Calculated properties

formula & space group & system & functional & remark & result \\
\hline
Ru (0001), bare & - & tetrakis(dimethylamido)hafnium adsorbed on a full inhibitor layer of benzenethiol (bound by PhSH → C6H5* + S* + ½ H2; 1.9 per nm²), 1.57 nm² cell, gas at 10 Pa & transition-state theory on rev-vdW-DF2//r2SCAN+rVV10 & not checked against measurements; with estimated vibrations & log10 of the equilibrium fractional coverage by the intact molecule, ignoring reactions (250 °C) -8.9 \\
amorphous InGaZnO4 & - & Ga atom (bonded to 4 O; 3.43 Å from the defect) at interstitial H (charge -1; as a hydroxyl; nearest metals Zn at 2.2 Å, Zn at 2.4 Å, In at 2.8 Å, Ga at 2.9 Å and Zn at 3.1 Å) & HSE06 on r2SCAN geometries & such values missed their lab check; a learned potential made the glass; metals trap two of the electrons, and in HSE06 such forms are almost never as stable as charge +1; includes a lasting rearrangement of the glass & quadrupole coupling C_Q of ⁷¹Ga -14.3 MHz \\
trimolybdenum silicide & Pm-3n & free-standing 0.48 nm diameter [100] nanowire, 6 atoms per repeat, as Mo4Si2, 300 K, current along the wire & r²SCAN & not checked against measurements; gapped, so only thermal carriers conduct and the value is very unsure & ballistic conductance 0.0138 G₀; ballistic conductance per cross-sectional area 0.0060 ×10¹⁵ S/m²; ratio to the bulk's ballistic conductance per area 0.0073; ratio to the bulk's conductivity (at the same constant relaxation time) 0.0040 \\
two-Si-backed N dangling-bond trap near the Si3N4-on-Si(001) interface & - & 1.6 Å into the amorphous Si3N4 from interface 1, total charge 0, reaction: N-H + H′2 → N-H′ + HH′ & r2SCAN+rVV10 & one path at one site in one model; more than one step, with one saddle converged; not checked against measurements & forward barrier 2.22 eV; reverse barrier 2.22 eV \\
isolated Li⁰–B⁰ atom pair & - & lowest electronic state found, classical scattering by the repulsive part of the potential, by centre-of-mass energy & scalar-relativistic Hartree-Fock & not checked against measurements & momentum-transfer cross section (at 100 eV) 0.737 Å²; momentum-transfer cross section (at 300 eV) 0.305 Å²; momentum-transfer cross section (at 1000 eV) 0.0871 Å²; momentum-transfer cross section (at 3000 eV) 0.0209 Å² \\
gaseous MnS2 & - & name: manganese disulfide & ωB97M-V without VV10//ωB97X-D3(BJ) & not checked against measurements; spin-contaminated & mean static electronic polarizability 11.6 Å³ \\
ruthenium monosilicide & Pm-3m & free-standing 0.82 nm thick (110) film, 4 atomic layers, 300 K, current along [1-10] & PBEsol + non-self-consistent spin-orbit coupling on rescaled r2SCAN geometries & not checked against measurements & ballistic conductance per width 6.18 G₀/nm; ballistic conductance per cross-sectional area 0.582 ×10¹⁵ S/m²; ratio to the bulk's ballistic conductance per area 1.35; ratio to the bulk's conductivity (at the same constant relaxation time) 0.812 \\
non-crystalline Ga-Zn oxide of metal composition Ga:Zn = 5:1 & - & O vacancy holding one H (charge 0; as H on metal; the missing O was bonded to 3 Ga; nearest metals Ga at 1.6 Å, Ga at 1.7 Å, Ga at 1.9 Å, Zn at 3.2 Å and Ga at 3.3 Å) & LAK on r2SCAN geometries & not checked against measurements; a learned potential made the glass; this form is never the stable one in HSE06 & standard deviation of the whole ESR pattern from In, Ga and H hyperfine splittings 72.8 mT; standard deviation of the whole ESR pattern from In, Ga and H hyperfine splittings (without the nucleus that adds most) 27.5 mT; participation ratio of the spin (as a share of a cell of about 170 atoms) 0.044 \\
hydroxylated wurtzite ZnO(0001), with 5.6 bridging OH per nm², after adsorbing 5.5 HCl per nm² & - & removal of one surface atom as H2O(g), 1.08 nm² cell & RPBE//r2SCAN+rVV10 & not checked against measurements; a rebuilt layer, which a real surface needn't reach; an upper bound; the polar slab has an unscreened field & removal energy (at the easiest site found, with any ligands taken from the surface) 0.38 eV \\
zinc-blende-type GaN alloyed with Mg and Ta at cation fractions of 33.3% and 16.7%, respectively & - & stress-free, one quasi-random Ga24Mg16Ta8N48 cell & HSE06 on r2SCAN+rVV10 geometries & not checked against measurements & highest filled level relative to the wurtzite phase's (aligned at the anions) 0.23 eV; lowest empty level relative to the wurtzite phase's (aligned at the anions) -0.63 eV \\
a-Si4O5N2 & - & one H2 molecule, at one cell's bottleneck, in a ring of 7 Si, 3 N and 4 O atoms, centred 2.16 Å from the nearest atom of the undisturbed glass, closest contact H to O 2.17 Å & r2SCAN on r2SCAN+rVV10 geometries & not checked against measurements; a learned potential made the glass; the top is approximate, as no saddle converged & barrier to permeation (highest point of the easiest path through the glass, relative to the free gas) 0.76 eV; barrier to diffusion (highest point of the easiest path through the glass, relative to the lowest site) 0.78 eV \\
SiO2 (amorphous, densified) & - & one N2 molecule, at one cell's bottleneck, in a ring of 7 Si and 7 O atoms, centred 1.93 Å from the nearest atom of the undisturbed glass, closest contact N to O 2.45 Å & rev-vdW-DF2 on r2SCAN+rVV10 geometries & not checked against measurements; the glass is a bond-switching model & barrier to permeation (highest point of the easiest path through the glass, relative to the free gas) 2.15 eV; barrier to diffusion (highest point of the easiest path through the glass, relative to the lowest site) 2.09 eV \\
neodymium-doped wurtzite AlN (33.3% of cation sites) & - & stress-free, one quasi-random Al32Nd16N48 cell & r²SCAN & the same calculation in r2SCAN+rVV10 missed its lab check & electromechanical coupling kt² 5.8 % \\
S substituting for Si at the (111) twin boundary in MnP-type NiSi & - & 0.88 solute atoms per nm² & PBEsol + Landauer transport & the same calculation in r2SCAN missed its lab check on pure metals' clean boundaries; may not be converged & specific resistance added to the clean boundary's 0.020 fΩ m²; specific resistance 1.49 fΩ m²; mean electron reflection probability 48.1 %; Landauer conductance per area 0.3225 ×10¹⁵ S/m² \\
aqueous equilibrium HS⁻ ⇌ S²⁻ + H⁺ & - & ligand, in any protonation state: sulfide & DLPNO-CCSD(T)/CBS//B3LYP-D4 plus ωB97M-V/SMD solvation with no outer waters and a literature proton hydration energy & the same calculation in ωB97M-V/SMD missed its lab check; the method's mean absolute error on like measurements is 3.2 log units & pKa at 25 °C 39.5 \\
bixbyite diindium trioxide & - & indium vacancy, charge -2, spin 1/2, on the In site with 6 O at a mean 2.19 Å, about C1 symmetry, nucleus: In with 6 O at 2.13 to 2.23 Å, 4.71 Å from the atom with the most spin & r2SCAN on HSE06 geometries & this charge is never the stable one; the isotropic part lacks core polarization & isotropic ¹¹⁵In hyperfine coupling a -26.3 MHz; axial ¹¹⁵In hyperfine coupling b (A∥ = a + 2b) 1.03 MHz \\
non-crystalline In–Ga–Zn oxide with [In]:[Ga]:[Zn] = 4:2:3 & - & O atom (bonded to 2 In, 1 Ga and 1 Zn at 1.87 to 2.19 Å), defect-free, quenched sample 5 & HSE06 on r2SCAN geometries & such values missed their lab check; a learned potential made the glass & quadrupole coupling C_Q of ¹⁷O -3.20 MHz \\
the gas-phase dissociation InH3(NH3) → InH3 + NH3 & - & - & r2SCAN-D4//ωB97X-D3(BJ) & not checked against measurements & bond dissociation energy at 0 K 0.75 eV \\
H interstitial near where pseudomorphic Al0.25Ga0.75N meets the (0001) face of GaN & - & 5.0 Å into the Al0.25Ga0.75N from interface 1, the Ga face, (0001), of GaN against Al0.25Ga0.75N, bonded to 1 Ga + 1 N at charge +1, bonded to 1 Al + 2 Ga at charge -1 & HSE & one site in one model; one charge is only metastable; this method missed its lab check; includes rebonding & vertical level above valence band of GaN (charge 0 to +1) 0.08 eV; relaxation energy after the vertical transition (charge 0 to +1) 3.60 eV; mass-weighted displacement ΔQ between the charge states (+1/0) 6.9 amu^½ Å \\
dipolar dissociation (DD) channel e⁻ + ZnHBr → H⁻ + [ZnBr]⁺ + e⁻ (gas phase) & - & - & B2GP-PLYP-D3(BJ)//ωB97X-D3(BJ) & not checked against measurements & thermochemical threshold energy at 0 K 11.38 eV \\
dissociation of gaseous Ir(OAc)3⁻ into Ir(OAc)2 and OAc⁻ & - & - & ωB97M-V//ωB97X-D3(BJ) & not checked against measurements & dissociation energy at 0 K 1.58 eV \\
an O vacancy with added 2 H near the interface of amorphous SiO2 on amorphous InGaZnO4 (model 2) & - & 1.3 Å into the amorphous InGaZnO4 from interface 2 & HSE & one site in one model; the passivant doesn't stay bonded at the defect & net spin moment (charge state +4) 0.00 μB \\
an O vacancy near the interface of amorphous Hf0.5Zr0.5O2 on amorphous SiO2 & - & 3.1 Å into the amorphous SiO2 from interface 1, at a site bonded to 2 Si & HISS & one site in one model; a metastable level in HSE06; a nearby site is lower; a lower state of another sort isn't counted; not converged with the cell's size; the same calculation in HSE06 missed its lab check & transition level above valence band of amorphous Hf0.5Zr0.5O2 (+2/+1) 4.14 eV \\
P21/c HfO2 with 3.12% of the cations replaced by Sr, charge-balanced by O vacancies at 1.56% site concentration & - & clamped to the polar phase's (111) plane at +3% biaxial strain, in its own lowest orientation, one quasi-random Hf31SrO63 cell & r²SCAN & not checked against measurements & energy relative to the polar Pca21 film -47.4 meV per formula unit \\